Simulation summary

Calculations on CsTlIn2ICl3 in Pm with PET-OMat-S (machine-learned potential) (remark: doubtful: it relaxed to a cell whose proportions differ from the given one's by over 8%) yield a lowest zone-centre optic mode frequency (negative when imaginary) of 17.41 cm-1.
With MACE-MPA-0 (machine-learned potential), we obtain for Ta2MoCoIr2Si3 in Amm2 a lowest zone-centre optic mode frequency (negative when imaginary) of 82.97 cm-1.
Calculations on ZrTi2Nb6 intermetallic in C2/m with PET-OMat-S (machine-learned potential) yield a lowest zone-centre optic mode frequency (negative when imaginary) of 83.55 cm-1.
With PET-OMat-S (machine-learned potential), we obtain for AlInTa2O8 (aluminum indium tantalum oxide) in Cm a lowest zone-centre optic mode frequency (negative when imaginary) of 77.49 cm-1.
Calculations on CsLiHgTe2 (cesium lithium mercury telluride) in I-4m2 with AM05 yield a lowest zone-centre optic mode frequency (negative when imaginary) of 41.45 cm-1.
With DFT (PBEsol), we obtain for K2TaNbO6 (potassium tantalum niobium oxide) in Cm a lowest zone-centre optic mode frequency (negative when imaginary) of 78.08 cm-1, an average high-frequency dielectric constant of 5.515 and a polarization-averaged long-wavelength refractive index of 2.348. As measured, KTa0.5Nb0.5O3 (alloy) has a refractive index of 2.275 (film, at 488 nm).
With SevenNet-l3i5 (machine-learned potential), we obtain for Co2Cu7 intermetallic in P-31m a lowest zone-centre optic mode frequency (negative when imaginary) of 98.39 cm-1.
Calculations on TaW7 intermetallic in Cmmm with GFN1-xTB (tight binding) yield a lowest zone-centre optic mode frequency (negative when imaginary) of 110.3 cm-1.
Calculations on HfCr4Ga3 intermetallic in P4/mmm with DFT (r2SCAN) yield a lowest zone-centre optic mode frequency (negative when imaginary) of 83.96 cm-1.
With SevenNet-l3i5 (machine-learned potential), we obtain for Nb2Ti4Ta3 intermetallic in P-3m1 a lowest zone-centre optic mode frequency (negative when imaginary) of 50.57 cm-1.
Calculations on C22H18Cl2N2Pd in P-1 with rVV10 yield a lowest zone-centre optic mode frequency (negative when imaginary) of 47.65 cm-1.
Calculations on Fe3RhSi4 in R3 with hybrid DFT (HSE06) (remark: doubtful) yield a lowest zone-centre optic mode frequency (negative when imaginary) of 176.6 cm-1.
With DFT (PBEsol), we obtain for SnNi4S4 (tin nickel sulfide) in I-42m a lowest zone-centre optic mode frequency (negative when imaginary) of 51.84 cm-1.
With SevenNet-l3i5 (machine-learned potential), we obtain for Ba2ScSe4 (barium scandium selenide) in I4/mmm a lowest zone-centre optic mode frequency (negative when imaginary) of 26.44 cm-1.
With PET-OMat-S (machine-learned potential), we obtain for Hf2Cu2SnSiAs2 in P-4m2 a lowest zone-centre optic mode frequency (negative when imaginary) of 56.61 cm-1.
Calculations on C7H10O5 in P21 (at 2 gigapascals) with PET-MAD-S 1.6+D3(BJ) (machine-learned potential) yield a lowest zone-centre optic mode frequency (negative when imaginary) of 59.11 cm-1.